DFT results

BaAg2TiSe4 [I222] | PBEsol (remark: doubtful: the gap is so narrow that the bands may be crossed or inverted) | calculated smallest direct gap 0.021 eV
FeS (iron(II) sulfide), two-dimensional (2D) nanosheet | HSE06 (remark: doubtful: this k-mesh is coarse for a metal) | E_vac − EF 4.95 eV
KLiTe [P4/nmm], As replacing Te, 1-in-8 doping, with -1% equibiaxial strain parallel to (001) | r2SCAN | calculated largest energy gap near the Fermi level 2.553 eV | calculated occupied-unoccupied gap 0.000 eV
CrTiZrN3 [Imm2] | PBEsol | density of electronic states g(E) within roughly 0.4 eV on either side of the Fermi level 0.386 states/eV per atom | electron spin polarization in an energy window around EF -6.74 % | largest local magnetic moment (spin contribution) 2.079 Bohr magnetons